{"formula": "Ti4LiCu", "sg": "Cmmm, #65", "case": "keeping the Zr4LiCu lattice", "xc": "HSE", "remark": "without LO-TO splitting", "top optical phonon [cm-1]": 349}
{"formula": "Ge6SSeTe4", "sg": "P3m1, #156", "xc": "rVV10", "remark": "without LO-TO splitting", "top optical phonon [cm-1]": 215}